Computed values

ReSTe (F-43m) | PBE (remark: without LO-TO splitting) | highest phonon wavenumber at q = 0 (without LO–TO splitting): 435 cm^-1
α-Ti (P63/mmc), +1% biaxial strain in the (0001) plane | MEAM (force field) (remark: without LO-TO splitting) | highest phonon wavenumber at q = 0 (without LO–TO splitting): 216 cm^-1
cubic Ge₄SeS₃ (Pm-3m) | PBEsol (remark: without LO-TO splitting) | highest phonon wavenumber at q = 0 (without LO–TO splitting): 146 cm^-1
tetragonal Ga₂InN₃ (I-4m2), uniaxial strain ε = -1% along [001] | PBEsol (remark: without LO-TO splitting) | highest phonon wavenumber at q = 0 (without LO–TO splitting): 641 cm^-1